DFT results

crystal; symmetry; system; method; remark; result; measured
HfSe2; -; sheet; HSE06; -; computed minimum direct band gap 2.294 eV; -
Cs2TaNbO6; Fm-3m; -; r2SCAN; -; computed VBM–CBM gap 1.9 eV; -
In2Ga3P5; R3m; -1.5% biaxial strain in the (0001) plane; PBEsol; -; computed minimum direct band gap 0.863 eV; Ga0.6In0.4P (alloy, F-43m): optical gap = 1.85 eV (continuous film 3-3.5 nm thick on GaP(111), made by In ion implantation and annealing, optical absorption edge extrapolation)
Co2Ni2Al3; R-3m; +2.4% (0001) biaxial strain, out-of-plane dimension fixed; PBEsol; doubtful; magnetic moment 0.4 μB per atom; -
YLuCl6; -; freestanding sheet, +1.5% in-plane biaxial strain; LDA; -; computed minimum direct band gap 5.096 eV; -
ordered Ga0.75Al0.25P0.75As0.25; Amm2; -; MACE-MPA-0 (machine-learned potential); -; formation energy -0.5 eV per atom; -
Ta2CrC2; R-3m; spins ferromagnetic; PBEsol; -; computed VBM–CBM gap 0.0 eV; -
ordered W0.5Mo0.5Co3; P4/mmm; -; SevenNet-0 (machine-learned potential); -; lowest optical-branch frequency at the BZ center (negative for an imaginary mode) 100.8 cm^-1; -